Simulation summary

Crystal	Case	Theory	Remark	Energy of the solute at its most stable segregation site minus that at an interstitial site in bulk IrAl [eV]
IrAl (CsCl prototype), Σ3 (112)[1-10] symmetric tilt GB, F interstitial	A = 0.88 nm² per solute	RPBE	not checked against measurements	-1.94